DFT results

Q: What does HSE give for an O vacancy with two H inside, in amorphous InZnO (cation ratio In:Zn = 1:1) (remark: a learned potential made the glass; not checked against measurements; a larger cell would probably lower r2SCAN's barrier at most sites)?
A: The standard deviation across sites of the lowest single-step barrier for H2 formation from two metal-bound H atoms in charge state 0 is 0.11 eV and the site-to-site standard deviation of the lowest single-hop barrier from two metal-bound H atoms to one metal-bound H and a hydroxyl group in charge state 0 is 0.63 eV.

Q: What does GGA-PBEsol give for a single Ru adatom on Pd(111)?
A: The minimum adatom–Pd distance at the TS of the lowest-barrier hop is 2.38 Å, the height above the topmost atom of the clean surface at the saddle point of the lowest-barrier hop is 1.71 Å, the Bader charge at the saddle point of the lowest-barrier hop is 0.34 e and the abs(μ_spin) on the adatom (Hirshfeld, easiest-hop saddle) is 2.62 μ_B.

Task: estimate the HSE result for H_i defect in amorphous Ga-Zn oxide, cation ratio Ga:Zn = 1:2 (model 7 (156 atoms/cell), Fermi level at EC, reservoir ½H2) (remark: a learned potential made the glass; not checked against measurements; includes a lasting rearrangement of the glass).
Answer: energy of formation at the most favourable site as a hydroxyl group with two neighbouring trapped electrons (charge -1) 0.04 eV

Task: estimate the r²SCAN result for polar orthorhombic ZrO2 with Ti substituting for 25% of the cations (cell and ions relaxed to zero stress, single Zr24Ti8O64 SQS cell) (remark: the polar phase is strongly distorted; the cell is held, and may deform if free).
Answer: mean static dielectric constant at fixed strain 37.6, static dielectric constant along the long a axis at fixed strain 21.7, constant-strain static dielectric constant, b-axis component 44.4 and static dielectric tensor component ε33 at fixed strain, with 3 along the polar axis c 46.8